When the splitting of a free GaF(NH₂) molecule into neutral Ga(NH₂) and F fragments is calculated with ωB97M-V//ωB97X-D3(BJ) (remark: not checked against measurements), the bond cleavage energy at 0 K is 3.43 eV.